First-principles data

Calculations on gaseous GaEt3⁺ (doublet, cation of: triethylgallium (TEGa)) with ωB97X-D3(BJ) yield a shortest Ga-C distance (center to ligand) of 1.941 Å, a longest Ga-C distance (center to ligand) of 2.288 Å, a smallest C-Ga-C angle of 103 degrees and a largest C-Ga-C angle of 152 degrees.
Calculations on Ge (Fd-3m) with Te on 0.781% of the Ge sites (3.4×10²⁰ cm⁻³) (periodic array of neutral dopants, at the undoped r2SCAN lattice, no spin-orbit coupling, conduction band edge taken at L) with TASK on r2SCAN geometries (remark: not checked against measurements; its carriers are neither clearly free nor bound) yield an energy of the conduction valley at Γ relative to the band edge (undoped host) of -0.077 eV, a change on doping in the energy of the conduction valley at Γ relative to the band edge of 0.031 eV, an energy of the conduction valley at 0.81 of the way from Γ to X relative to the band edge (undoped host) of 0.439 eV and a change on doping in the energy of the conduction valley at 0.81 of the way from Γ to X relative to the band edge of -0.098 eV.